Calculated properties

substitutional tungsten (W_Ga) with additional hydrogen near the a-SiO₂/a-InGaZnO₄ heterointerface, 0.3 Å into the a-InGaZnO₄ from interface 1 by HISS (remark: one site in one model; the passivant doesn't stay bonded at the defect; an unsure charge correction; its depth differs with its charge; not checked against measurements) → thermodynamic charge-state transition energy (+4/+3) measured from the valence band top of amorphous InGaZnO₄ 1.96 eV
substitutional titanium (Ti_Al) with additional hydrogen near the a-Al₂O₃/a-InGaZnO₄ heterointerface, 1.3 Å into the a-Al₂O₃ from interface 1 by HISS (remark: one site in one model; one charge is only metastable; the passivant doesn't stay bonded at the defect; its depth differs with its charge; the same calculation in HSE06 missed its lab check) → thermodynamic charge-state transition energy (+1/0) measured from the valence band top of amorphous InGaZnO₄ 5.67 eV